Calculated properties

r2SCAN run on Cl substituting for Si at the coincidence interface of Si-terminated CoSi2(111) with β-Si3N4(0001), most stable site, one solute atom per 0.49 nm², matched at 4:1 surface cells, rotated by 0°, Si3N4 strained by -1.2% and -1.2% (remark: an idealized interface, with no sites tried inside the Si3N4) finished: shortest Cl-Co distance from the solute = 2.17 angstrom, shortest Cl-Si distance from the solute = 2.51 angstrom, q_Bader of the Cl solute = -0.62 e, volume of the Voronoi polyhedron around the Cl solute = 14.9 Å^3